DFT results

With AM05, we obtain for tetragonal LaZn2Al2 in I4/mmm, no. 139 a density of states within about 0.4 eV of the Fermi level of 0.320 states/eV per atom.
With HSE06 hybrid DFT, we obtain for neutral nitrogen on the phosphorus site in trigonal In4N2PAs in P3m1, no. 156 (32 atoms/cell) a density of states within about 0.4 eV of the Fermi level of 0.073 states/eV per atom.
Calculations on a boron atom occupying a carbon lattice site (next to 3 Ta and 3 Zr) in trigonal Zr2TaC2N in P3m1, no. 156 (substitution level 1/8) with GGA-PBEsol yield a density of states within about 0.4 eV of the Fermi level of 0.268 states/eV per atom.
With AM05, we obtain for Cl substituting for F in Rb2NbF6 in P-3m1 (1 in 18) a density of states within about 0.4 eV of the Fermi level of 0.884 states/eV per atom.